Simulation summary

formula	symmetry	system	measured	functional	remark	EA [eV]
Sb₂S₂BrI	-	sheet	-	HSE06@PBE	-	3.55
Si₃Ge₂Sn (11-20)	P3m1	hydrogen-terminated film, 6.0 Å thick	-	HSE06	-	3.05
BiSb3Te6	Pm	sheet, 1 layer	-	RPBE+D3	-	4.10
wurtzite HgS	P63mc	(11-20) surface, 10.4 Å film	-	HSE06	doubtful: the cells may differ in a second way, such as a distortion that only some of them made, so their differences needn't come from the stated change	3.98
CaZn₂As₂ (11-20)	P-3m1	thickness t = 8.4 Å	-	PBE	-	3.28
C (carbon)	-	Si_{C} in a sheet, 1.85% Si substitution	-	HSE06	doubtful: the k-mesh, or the interpolation on it, may be too coarse	4.29
In₂GaAsSb₂ (010)	Imm2	thickness t = 20.2 Å	-	PBE	doubtful: the k-points may have missed a band edge, or a crossing of bands	4.48
Sr2HfTiO6	I4/m	(100) surface, 11.2 Å film	-	PBEsol	-	3.17
Zn₃S₂Se (010)	Imm2	thickness t = 17.3 Å	-	r2SCAN	-	3.56
1T-SnSSe	-	sheet, N = 3 layers	-	LDA	doubtful	5.39
GaS (gallium monosulfide)	-	sheet	-	PBEsol	-	3.85
gamma-TaNO (001)	-	thickness t = 19.2 Å	-	PBE	-	4.34
2H-SnS2	P-3m1	sheet, 5 layers	SnS2 (P-3m1): electron affinity = 4.16 eV (single crystal, 300 K, slight surface contamination, possible band bending, XPS and IPES)	PBE0@PBE	-	4.68
ZrTiO₄ (zirconium titanate)	P2/c	(001) surface, thickness t = 10.2 Å	-	HSE06	-	3.22
β-trigermanium tetranitride (0001)	-	thickness t = 6.2 Å	-	HSE06@PBE	-	4.82
ScCu2InO4	C2/m	(010) surface, 6.5 Å film	-	PBEsol	-	3.73
HfZrO₄ (hafnium zirconate)	P2₁	(001) surface, thickness t = 5.2 Å	-	PBE	-	1.12
MgTiO₃ (magnesium titanium trioxide)	C2/m	(001) surface, thickness t = 19.1 Å	-	PBE	-	3.73
rock-salt stannous telluride (001)	Fm-3m	thickness t = 15.7 Å	SnTe (Fm-3m): electron affinity = 4.2 eV (8e+20 carriers per cm³, from Al-Al2O3-SnTe junction, tunnelling)	HSE06	-	3.73
GaN (gallium mononitride)	-	(10-10) film, approximately 14 Å thick, with Al on the outermost Ga sites	-	HSE06@PBE	-	3.30
SiGe	R-3m	(0001) surface, 19.4 Å film, hydrogen-capped	-	PBE	-	3.77
Zn₂SSe (11-20)	P3m1	thickness t = 3.9 Å	-	HSE06@PBE	-	3.01
B2NAs	C2/m	(010) surface, 5.3 Å film	-	r2SCAN	-	5.09
Zn3SSe2	P3m1	(11-20) surface, 6.0 Å film	-	LDA	-	3.90